When nickel carbodiimide (NiCN$_2$) [Cmcm] is calculated with PET-OMat-S (machine-learned potential), the formation energy from the elements is 0.18 eV/atom.

We ran r2SCAN on AsGa$_4$PSb$_2$ [Pmm2] and found that its theoretical bandgap energy is 0.57 eV.

We ran r²SCAN+D3(BJ) on S$_2$Sb$_2$Se [R$\bar{3}$m] (under 3 GPa) and found that its lowest q = 0 optical phonon frequency ν$_{opt}$ (minus sign if imaginary) is 60.35 cm⁻¹.

We ran LDA on β-tin [I4$_1$/amd] (+2% biaxial (110) strain at constant perpendicular cell length) and found that its electronic density of states near the Fermi level (within about 0.2 eV) is 0.517 states/eV per atom, its mean carrier speed at the Fermi energy is 11.89 10⁵ m/s, its ħω_p (directional average) is 8.911 eV, its (ρλ)_avg over directions is 8.625 10⁻¹⁶ Ω m², its strain energy per atom is 8.974 meV atom⁻¹ and its mean in-plane stress (negative in compression) is 2.529 GPa.

We ran HSE06 on CSn$_7$ [Pmm2] (+1.5% strain applied along the [001] axis) and found that its theoretical bandgap energy is 0.00 eV.

When Se$_4$Sr$_5$Te [I4/m] is calculated with r²SCAN+D4 (remark: doubtful), the m$_e$* is 0.39 m0.

When Au$_2$LaSb$_2$Sr [P$\bar{3}$m1] is calculated with vdW-DF-cx, the electronic density of states near the Fermi level (within about 0.2 eV) is 0.374 states/eV per atom.

We ran PET-OMat-S (machine-learned potential) on Hf$_3$Ir$_6$Mg$_2$Mn [Immm] and found that its formation energy from the elements is -0.75 eV/atom.

When CaNiSi$_2$ [R$\bar{3}$m] is calculated with MS1, the cell volume per atom is 17.6 Å^3/atom.

When Au$_3$Te$_4$V [P$\bar{4}$3m] is calculated with PBEsol (remark: doubtful), the average electronic part of the relative permittivity is 13.31, the directionally averaged lattice thermal conductivity κ$_L$ at 300 K is 2.187 W/mK, the average κ$_L$ at 300 K (isotopically pure) is 2.195 W/mK and the polarization-averaged long-wavelength refractive index is 3.649.

When BiNi$_6$V [P4/mmm] (-2% biaxial strain parallel to (001)) is calculated with N12 (remark: doubtful: the average over energy may be far from the value at the Fermi level itself, and can even change the other way), the electronic density of states near the Fermi level (within about 0.2 eV) is 0.777 states/eV per atom.

We ran r2SCAN on InN$_4$Sc$_2$Y [R3m] and found that its theoretical direct gap E$_g$,dir is 1.920 eV.

When CuGa3Bi2Te2 [P-4m2] is calculated with LDA, the formation energy from the elements is -0.09 eV/atom.

When GaPdY$_2$ [Amm2] is calculated with HSE06, the electronic density of states near the Fermi level (within about 0.2 eV) is 0.549 states/eV per atom and the mean carrier speed at the Fermi energy is 3.903 10⁵ m/s.

We ran LDA on NaRbS [P4/nmm] and found that its theoretical bandgap energy is 2.36 eV.

When calcium oxide (CaO) [P6$_3$/mmc] (-0.75% biaxial strain parallel to (0001)) is calculated with r2SCAN, the strain energy per atom is 1.359 meV atom⁻¹ and the mean in-plane stress (negative in compression) is -2.144 GPa.

We ran HSE06 on La$_2$NO$_2$PPd$_2$ [P4mm] and found that its theoretical bandgap energy is 0.00 eV.

We ran LDA on Mg$_2$S$_2$Se$_3$Zn$_3$ [Cm] and found that its hole conductivity effective mass (directional harmonic mean) is 0.362 m0.

When Ca2Y2AgAuTe6 [Amm2] (+2% biaxial strain in the (001) plane) is calculated with PET-OMat-S+D3(BJ) (machine-learned potential), the strain energy per atom is 4.912 meV atom⁻¹ and the mean in-plane stress (negative in compression) is 1.342 GPa.

We ran HSE06 on Hg$_2$Mg$_2$Se$_3$Te [P$\bar{4}$m2] (+1.6% biaxial strain parallel to (100)) and found that its theoretical bandgap energy is 0.84 eV.

We ran r2SCAN on As$_4$Cs$_3$H$_4$Rb [P1] and found that its lowest q = 0 optical phonon frequency ν$_{opt}$ (minus sign if imaginary) is 35.30 cm⁻¹.

We ran PBEsol on CuPt$_5$ [P4/mmm] (cell parameters taken from Au$_5$Cu) and found that its intrinsic resistivity at 300 K is 22.5 μΩ·cm.

When CdPb$_3$STe$_3$ [Amm2] is calculated with PBEsol0, the theoretical direct gap E$_g$,dir is 1.672 eV.

We ran MS-B86bl on CsCl-type cobalt aluminide and found that its electronic density of states near the Fermi level (within about 0.2 eV) is 0.415 states/eV per atom and its mean carrier speed at the Fermi energy is 2.907 10⁵ m/s.

We ran GFN1-xTB (tight binding) on Pb4GeSe3Te2 [R3m] and found that its lowest q = 0 optical phonon frequency ν$_{opt}$ (minus sign if imaginary) is -110.0 cm⁻¹.

We ran r2SCAN on Bi$_2$Fe$_2$O$_7$ [C2/m] (remark: doubtful) and found that its VRH shear modulus G is 32.30 GPa, its Young's modulus (Voigt–Reuss–Hill average) is 81.26 GPa, its VRH Poisson's ratio is 0.258, its v$_L$ (polycrystal) is 3.926 km s⁻¹, its polycrystalline shear wave velocity is 2.242 km s⁻¹ and its Debye temperature from elastic constants is 300.3 K.

We ran M08-HX on Al$_5$GaP$_6$ [C222] and found that its theoretical bandgap energy is 4.15 eV.

When In$_2$IrLi [Fm$\bar{3}$m] is calculated with PBEsol, the formation energy from the elements is -0.33 eV/atom.

We ran HSE06 on Ge$_2$NiTa [P4/mmm] and found that its lowest q = 0 optical phonon frequency ν$_{opt}$ (minus sign if imaginary) is 82.71 cm⁻¹.

When HfNTa$_2$ [P4/nmm] is calculated with r2SCAN, the formation energy from the elements is -0.91 eV/atom.

When Au2Tl2I3Br5 [P1] is calculated with rVV10, the m$_e$* is 0.48 m0.

When O$_2$PbV [R$\bar{3}$m] (+2% strain applied along the [1$\bar{1}$00] axis) is calculated with HSE06, the electronic density of states near the Fermi level (within about 0.2 eV) is 0.099 states/eV per atom, the spin polarization near the Fermi level is 24.37 %, the highest spin moment of any atom is 1.681 μB and the uniaxial stress σ (positive in tension) is -1.231 GPa.